{"formula": "Co2CuSi2", "sg": "P4/mbm", "case": "Sn substituting for Si, 1 in 12", "xc": "AM05", "density of states N(E) averaged over approximately E_F ± 0.4 eV [states/eV per atom]": 0.364}
{"formula": "orthorhombic Co3Mo4", "sg": "Cmmm", "xc": "OFR2", "density of states N(E) averaged over approximately E_F ± 0.4 eV [states/eV per atom]": 1.090}
{"formula": "tetragonal Al8Ni", "sg": "I4/mmm", "xc": "revTPSS", "density of states N(E) averaged over approximately E_F ± 0.4 eV [states/eV per atom]": 0.429}
{"formula": "trigonal Ni2SbTe3", "sg": "P-3m1", "xc": "DFT (PBEsol)", "density of states N(E) averaged over approximately E_F ± 0.4 eV [states/eV per atom]": 0.502}
{"formula": "tetragonal Sc5SiS4", "sg": "I4/m", "case": "nickel substitutional on silicon (Ni_Si), 1 in 4", "xc": "r2SCAN+rVV10", "density of states N(E) averaged over approximately E_F ± 0.4 eV [states/eV per atom]": 0.390}
{"formula": "Nb2Rh9Zn", "sg": "P4/mmm", "case": "neutral Nb-on-Zn antisite, 48-atom cell", "xc": "r2SCAN+SOC", "density of states N(E) averaged over approximately E_F ± 0.4 eV [states/eV per atom]": 0.746}
{"formula": "tetragonal Pb2Ru", "sg": "P4/mmm", "xc": "r2SCAN meta-GGA", "density of states N(E) averaged over approximately E_F ± 0.4 eV [states/eV per atom]": 0.952}
{"formula": "V4Se7S", "sg": "P3m1", "xc": "HSE06+D3(BJ)", "density of states N(E) averaged over approximately E_F ± 0.4 eV [states/eV per atom]": 0.302, "spin polarization ratio near the Fermi energy [%]": 44.38, "highest spin moment of any atom [Bohr magnetons]": 1.516}
{"formula": "tetragonal Pd3SrSi", "sg": "P4/nmm", "case": "neutral palladium vacancy (V_Pd) (9-fold site), 40-atom cell", "xc": "r2SCAN meta-GGA", "density of states N(E) averaged over approximately E_F ± 0.4 eV [states/eV per atom]": 0.399}
{"formula": "Y8Sb3Te4", "sg": "C2/m", "case": "Bi substituting for Sb (site 1 of 2), 1 in 6", "xc": "DFT (PBEsol)", "density of states N(E) averaged over approximately E_F ± 0.4 eV [states/eV per atom]": 0.468}
{"formula": "tetragonal Hf2Ge", "sg": "I4/mcm", "case": "lutetium substitutional on hafnium (Lu_Hf), 1 in 16", "xc": "r2SCAN meta-GGA", "density of states N(E) averaged over approximately E_F ± 0.4 eV [states/eV per atom]": 0.451}
{"formula": "hexagonal Zr5Ge3N", "sg": "P63/mcm", "case": "neutral nitrogen vacancy (V_N), 36-atom cell", "xc": "DFT (PBEsol)", "density of states N(E) averaged over approximately E_F ± 0.4 eV [states/eV per atom]": 0.478}